Calculated properties

Ta2PdS6, 2D slab, under an in-plane biaxial strain of +0.8% by PBE => mean density of states in a window of roughly ±0.2 eV centred on EF 0.157 states/eV per atom, energy relative to the unstrained structure 1.433 meV atom⁻¹, avg. in-plane σ2D (tension > 0) 0.909 N/m
ordered TiGaSn0.5Ge0.5 [P4mm, No. 99], -3.6% (001) biaxial strain by PBEsol => mean density of states in a window of roughly ±0.2 eV centred on EF 0.519 states/eV per atom, energy relative to the unstrained structure 30.33 meV atom⁻¹, avg. in-plane stress (+ = tension) -8.377 GPa
La2FeAlO6 [P4/mmm, No. 123] by LDA => mean density of states in a window of roughly ±0.2 eV centred on EF 0.315 states/eV per atom, largest atomic spin magnetic moment 1.029 μB
MnFePd6 [Fm-3m, No. 225], +3% (001) biaxial strain by PBEsol => mean density of states in a window of roughly ±0.2 eV centred on EF 0.759 states/eV per atom, largest atomic spin magnetic moment 3.877 μB, energy relative to the unstrained structure 13.61 meV atom⁻¹, avg. in-plane stress (+ = tension) 4.888 GPa
YLuP4C4 [P4/m, No. 83] by r²SCAN+SOC => mean density of states in a window of roughly ±0.2 eV centred on EF 0.401 states/eV per atom
Zn3PSb [Pmm2, No. 25], -1.2% (001) biaxial strain by PBEsol => mean density of states in a window of roughly ±0.2 eV centred on EF 0.183 states/eV per atom, avg. in-plane stress (+ = tension) -1.250 GPa
InBNSb [R3m, No. 160] by PBE+D3(BJ) => mean density of states in a window of roughly ±0.2 eV centred on EF 0.126 states/eV per atom
Al2Cu [P4/mmm, No. 123] by vdW-DF-C09 => mean density of states in a window of roughly ±0.2 eV centred on EF 0.306 states/eV per atom, average vF 10.17 10⁵ m/s
Fe3Co2Pt [P-3m1], on the lattice of Fe3Co2Ni by PBEsol => mean density of states in a window of roughly ±0.2 eV centred on EF 1.056 states/eV per atom, DOS spin polarization near EF -72.87 %, largest atomic spin magnetic moment 2.715 μB
Cu2TlS2 [I4/mmm, No. 139] by PBE => mean density of states in a window of roughly ±0.2 eV centred on EF 0.546 states/eV per atom
Co3Cu [P-6m2, No. 187] by PBEsol => mean density of states in a window of roughly ±0.2 eV centred on EF 1.015 states/eV per atom, average vF 2.785 10⁵ m/s, DOS spin polarization near EF -67.68 %, largest atomic spin magnetic moment 1.642 μB
ordered AlW0.5Mo0.5 [C2/m, No. 12] by r²SCAN => mean density of states in a window of roughly ±0.2 eV centred on EF 0.477 states/eV per atom, average vF 6.828 10⁵ m/s
Cr3SnP [P-421m, No. 113] by LDA (remark: doubtful) => mean density of states in a window of roughly ±0.2 eV centred on EF 0.621 states/eV per atom, DOS spin polarization near EF 31.84 %, largest atomic spin magnetic moment 2.425 μB
silicon carbide [Cm, No. 8] by LDA => mean density of states in a window of roughly ±0.2 eV centred on EF 0.161 states/eV per atom
W2MoGeSi5 [Cm, No. 8] by PBE => mean density of states in a window of roughly ±0.2 eV centred on EF 0.112 states/eV per atom
RuIr [P4/mmm, No. 123] by PW91 => mean density of states in a window of roughly ±0.2 eV centred on EF 0.952 states/eV per atom, average vF 6.701 10⁵ m/s
Ti4VCN4 [Immm, No. 71], -1% (001) biaxial strain by PBE => mean density of states in a window of roughly ±0.2 eV centred on EF 0.454 states/eV per atom
gamma-Cu3Sn by LAK => mean density of states in a window of roughly ±0.2 eV centred on EF 0.198 states/eV per atom, average vF 13.03 10⁵ m/s
TiVRe [Imma, No. 74] by PBEsol => mean density of states in a window of roughly ±0.2 eV centred on EF 0.498 states/eV per atom
FeCo2Ni [P4/mmm], +1% biaxial strain in the (100) plane by PBE => mean density of states in a window of roughly ±0.2 eV centred on EF 0.876 states/eV per atom, average vF 3.163 10⁵ m/s, DOS spin polarization near EF -60.36 %, largest atomic spin magnetic moment 2.651 μB
L10 ZnPd [P4/mmm, No. 123], with the lattice vectors of FePd by PBE => mean density of states in a window of roughly ±0.2 eV centred on EF 0.275 states/eV per atom, average vF 10.10 10⁵ m/s
VSn2S3Se3 [P3m1, No. 156] by PBE+D3(BJ) => mean density of states in a window of roughly ±0.2 eV centred on EF 0.359 states/eV per atom, DOS spin polarization near EF 77.65 %, largest atomic spin magnetic moment 1.185 μB
titanium nitride [P63/mmc, No. 194], with the lattice vectors of ZrN by PBE => mean density of states in a window of roughly ±0.2 eV centred on EF 0.509 states/eV per atom
Si2CGe [P63mc, No. 186] by PBE+D3(BJ) => mean density of states in a window of roughly ±0.2 eV centred on EF 0.217 states/eV per atom
NaGaS2 [P-6m2] by PBE+D3(BJ) => mean density of states in a window of roughly ±0.2 eV centred on EF 0.610 states/eV per atom
AuCuP [P4/nmm] by PBE => mean density of states in a window of roughly ±0.2 eV centred on EF 0.372 states/eV per atom
CrFeCl4 [Cm, No. 8], biaxially strained by +2.4% in the (001) plane, cell otherwise fixed by rev-vdW-DF2 => mean density of states in a window of roughly ±0.2 eV centred on EF 0.676 states/eV per atom, DOS spin polarization near EF -51.78 %, largest atomic spin magnetic moment 3.613 μB, energy relative to the unstrained structure 5.780 meV atom⁻¹, avg. in-plane stress (+ = tension) 1.936 GPa
PdMoTe4 [P-3m1], at 1 GPa by LDA => mean density of states in a window of roughly ±0.2 eV centred on EF 0.622 states/eV per atom
Ru2NiSi6 [Immm, No. 71] by LDA => mean density of states in a window of roughly ±0.2 eV centred on EF 0.367 states/eV per atom
PdCuAuSn [Pmm2, No. 25], with the lattice vectors of PdCuNiSn by PBEsol => mean density of states in a window of roughly ±0.2 eV centred on EF 0.324 states/eV per atom
AgCuSnSe3 [Cm], +1.5% uniaxial strain along [100] by PBEsol (remark: doubtful) => mean density of states in a window of roughly ±0.2 eV centred on EF 0.090 states/eV per atom
cinnabar-type HgTe [P3121] by LDA (remark: doubtful) => mean density of states in a window of roughly ±0.2 eV centred on EF 0.497 states/eV per atom